Calculations on an O atom (bonded to C and Al; accepting 2 H bonds from O) of intact adsorbed AlMe2(OiPr) on α-cristobalite SiO2(101) surface with 4.9 single silanol groups per nm² (coverage 0.61 × 10¹⁴ cm⁻²) with r2SCAN on r2SCAN+rVV10 geometries yield a ground-state Bader charge of O of -1.36 e, a Bader charge of O with the core hole (hole charge included) of -0.79 e and a ΔN_Bader of the adsorbate (core-hole state minus ground state, overestimates charge transfer) of 0.12.